PET-MAD-S 1.6 (machine-learned potential) gives PdPtTa$_{8}$ in P$\bar{1}$, No. 2 an aggregate shear-wave velocity V$_{S}$ of 2.000 km s⁻¹ and a θ$_{D}$^el of 257.7 K.